Calculated properties

Calculations on Mn5GeSi2 (Cmcm) with DFT-r2SCAN yield a density of 6.42 g/cm^3, a formation energy ΔEcp relative to the most competing phases of 4 meV atom⁻¹, a cohesive energy (E_coh) of 3.98 eV/atom and a DOS at EF of 0.33 per eV per atom. With DFT-r2SCAN, we obtain for a Mn2B3(131) slab (Cmcm) a r2SCAN-calculated energy of nondissociative adsorption of H2O of -0.70 eV. With DFT-HSE06, we obtain for Sr3TlN (C2/m) a calculated electronic band gap of 0.0 eV. Calculations on the (101) surface of Rb2NaBiSe4 (I-42m) (slab: large) with the study of adsorption in HSE06 (starting from r²SCAN+rVV10's structures) yield a HSE06 ΔE_ads(H) of 0.15 eV.